Calculated properties

Within TPSSh, AsTeS [C2/m] is found to have a calculated electronic band gap of 0.77 eV.
Within DD-r2SCANH+SOC, ordered Al<sub>0.5</sub>Ga<sub>0.5</sub>NbO<sub>4</sub> [Cm] is found to have a calculated electronic band gap of 6.10 eV.